Computed values

According to ωB97M-V//ωB97X-D3(BJ), the reaction IrOCl(g) + e⁻ → IrCl⁺(g) + O⁻(g) + e⁻ (remark: not checked against measurements; unsure, as CCSD(T) disagrees) has a thermodynamic threshold (T = 0 K) of 12.48 eV.
At the hybrid DFT (HSE06) level, W migration by the interstitial mechanism in θ-Al2O3 (C2/m) (path: the lowest for long-range travel along one line, charge +2) (remark: a rival form or path lies close; the supercell may bias an open shell's anisotropy; not checked against measurements) shows a lowest eigenvalue of the saddle-point elastic dipole tensor relative to the orientation-averaged ground state (positive for lattice expansion) of -12.1 eV, an intermediate principal component of the activation elastic dipole, saddle point minus orientation-averaged ground state (positive if it expands the crystal) of -9.2 eV and a largest principal value of the saddle-point elastic dipole tensor relative to the orientationally averaged ground-state dipole tensor (positive for lattice expansion) of 9.2 eV.